Simulation summary

Calculations on CsCl-type NiAl (110) (thickness t = 12.1 Å) with GGA-PBE yield a mean density of states in a window of roughly ±0.2 eV centred on EF of 0.474 states/eV per atom.
With revPBE, we obtain for selenium-site arsenic (As_Se) in MoSSe in P-6m2 (+2% biaxial strain in the (0001) plane, 1/8 doping) (remark: doubtful: it includes the strain energy of another functional's geometry) a ΔE_sub of 1.6 eV.
As measured, MgSiO3 (perovskite, Pnma) has a bulk modulus of 247 GPa (single crystal, 298 K, isothermal, K0' = 4, X-ray diffraction compression). Calculations on MgSiO3 in C2/m with GGA-PBEsol yield an incompressibility of 136 GPa.
Calculations on a neutral Cl vacancy in rock-salt KCl in Fm-3m (32-atom cell) with GGA-PBE yield an average displacement of first-nearest-neighbor atoms away from the defect site of 0.027 Å and a largest displacement magnitude among host-lattice atoms of 0.027 Å.
With GGA-PBEsol, we obtain for a neutral H interstitial in L12 Cu3Au in Pm-3m (32-atom cell, Cu-rich) (remark: doubtful: it includes the strain energy of another functional's geometry) a defect formation enthalpy ΔHf of 0.2 eV.
With GGA-PBEsol, we obtain for a sheet of In2Ga2TeSe3 a mean in-plane stiffness (2D Young's modulus) of 56.23 N/m and a mixing energy relative to isostructural InGaSe2 and InGaTe2 sheets of -2.247 meV atom⁻¹.
Calculations on In4AlGa3S2Se6 in P3m1 with B3LYP (remark: doubtful: it includes the strain energy of another functional's geometry) yield a mixing energy relative to In2Ga2SSe3 and In2Al2SSe3 in the P3m1 structure of -3.968 meV atom⁻¹.
With GGA-PBEsol, we obtain for a neutral platinum vacancy (V_Pt) (site 1 of 2) in Fe12Pt3Pd in I4/mmm (32 atoms/cell) an average displacement of first-nearest-neighbor atoms away from the defect site of -0.065 Å and a largest displacement magnitude among host-lattice atoms of 0.082 Å.
With PBEsol+D3(BJ), we obtain for rhombohedral LaOF (0001) in R-3m (thickness t = 13.4 Å) a surface energy of 1.3 J/m2.
Calculations on Li3GaAl2O6 in C2/m with SevenNet-0 (machine-learned potential) yield a formation energy of -2.5 eV atom⁻¹.
With r2SCAN+D3(BJ), we obtain for a neutral potassium vacancy (V_K) (site 2 of 2) in K2WO4 in C2/m (28-atom supercell, referenced to the pure elements) (remark: doubtful: it includes the strain energy of another functional's geometry) a defect formation enthalpy ΔHf of 5.9 eV.
With DFT-LDA, we obtain for Al substituting for Zn in Mg2ZnO3 in P-3m1 (25% Al) a ⟨dNN⟩ (dopant site, 6-fold coordination) of 1.982 Å and a per-atom volume change ΔV/V0 of 4.402 %.
With DFT-LDA, we obtain for a neutral molybdenum vacancy (V_Mo) (site 1 of 4) in Mo2SeTe3 in P3m1 (36-atom supercell, referenced to the pure elements) (remark: doubtful: it includes the strain energy of another functional's geometry) a defect formation enthalpy ΔHf of 3.4 eV.
With GGA-PBEsol, we obtain for Y2ScInN4 (11-20) in R-3m (thickness t = 8.3 Å) an EA of 2.5 eV.
Calculations on a neutral As-on-Cr antisite in LaCrAsS in P4/nmm (32-atom cell, from the pure elements) with MACE-MPA-0 (machine-learned potential) yield a defect formation enthalpy ΔHf of 0.1 eV.
With PET-OMat-S (machine-learned potential), we obtain for Fe2Ni2Tl2TeS3 in C2 (remark: not the ground state) an incompressibility of 43 GPa.